LDA predicts that Ta2NbAsP2 (Amm2) (-1% uniaxial strain along [001]) has a V/N of 16 Å³/atom.
PBEsol gives B5N3PAs (Imm2) (+3% biaxial strain in the (100) plane) (remark: without LO-TO splitting) a highest Γ-point phonon frequency of 973 cm-1.
LDA predicts that AuCuHfNi (#47) has a DOS within ~0.2 eV of E$_F$ of 0.988 states/eV per atom and a mean magnitude of the group velocity on the Fermi surface of 2.749 10⁵ m/s.
LDA predicts that AlBaMgSn$_2$ (#119) has a V/N of 27 Å³/atom.
PBEsol gives HfTi3Ge2 (Fmm2) a compression modulus of 139 GPa.
BLYP gives AuCa$_2$Sn (#123) (remark: doubtful: it includes the strain energy of another functional's geometry) a formation energy per atom of -0.8 eV atom⁻¹.
PBEsol gives Bi$_4$CdGa$_4$Se (#160) a lowest optical phonon frequency at Γ (imaginary shown as negative) of 21.31 cm-1.
EV93 predicts that Cs$_2$HgPo$_2$ (#12) has a hole effective mass (harmonic mean over directions) of 0.592 m_0.